- Pd3In2As (100) (Cmc21, orthorhombic), 17.4 Å slab: BEEF-vdW (remark: doubtful: it includes the strain energy of another functional's geometry) surface energy σ 0.8 J/m2
- KICl2 (C2/c), (001) surface, 13.0 Å film: r2SCAN+D3(BJ)-ATM+SOC surface energy σ 0.1 J/m2
- Sr2MnO3Cl (100) (P4/nmm, tetragonal), 5.8 Å slab: r2SCAN+rVV10 (remark: doubtful: it includes the strain energy of another functional's geometry) surface energy σ 1.1 J/m2
- BaMgAu2 (10-10) (R-3m, rhombohedral), 8.1 Å slab: DFT (PBEsol) surface energy σ 0.8 J/m2
- V3Ru2Fe2 (R-3m), (0001) surface, 17.7 Å film: SevenNet-0 (machine-learned potential) surface energy σ 2.7 J/m2
- Ta2MoPd (110) (P4/mmm, tetragonal), 4.6 Å slab: HSE06 hybrid DFT (remark: doubtful: it includes the strain energy of another functional's geometry) surface energy σ 2.3 J/m2
- CaMgAu2 (R-3m), (11-20) surface, 4.7 Å film: DFT-LDA (remark: doubtful: it includes the strain energy of another functional's geometry) surface energy σ 1.0 J/m2
- CaScPt2Al (I-4m2), (100) surface, 10.4 Å film: DFT (PBEsol) surface energy σ 1.2 J/m2
- La5Cu4Zn (101) (P4/mmm, tetragonal), 3.5 Å slab: r2SCAN meta-GGA surface energy σ 1.1 J/m2
- Mg2Cd2ZnS5 (100) (Imm2, orthorhombic), 8.0 Å slab: r2SCAN meta-GGA surface energy σ 0.5 J/m2
- L12 TaRh3 (Pm-3m), (111) surface, 17.8 Å film: r2SCAN+D3(BJ) surface energy σ 3.2 J/m2
- HfTi2Si2 (101) (P4/mbm, tetragonal), 7.5 Å slab: HSE06 hybrid DFT (remark: doubtful: it includes the strain energy of another functional's geometry) surface energy σ 2.5 J/m2
- Cs2TaBr6 (0001) (P-3m1, trigonal), 18.8 Å slab: HSE06 hybrid DFT (remark: doubtful: it includes the strain energy of another functional's geometry) surface energy σ 0.0 J/m2
- SbAlTe3 (P-1), (100) surface, 8.1 Å film: revTPSS (remark: doubtful: it includes the strain energy of another functional's geometry) surface energy σ 0.1 J/m2
- orthorhombic CsAgCl2 (001), 5.5 Å slab: r2SCAN meta-GGA surface energy σ 0.2 J/m2
- Y3Zn2Ga (10-10) (P-3m1, trigonal), 8.6 Å slab: PET-MAD-S 1.6 (machine-learned potential) surface energy σ 1.2 J/m2